SnPtS4 in P2/m / HSE06@PBE / calculated direct gap E<sub>g</sub>,dir: 1.685 eV
CoCuAl2 in P4/mmm, (110) surface, 6.0 Å film / DFT-PBEsol / magnetization M: 0.0 μ_B/atom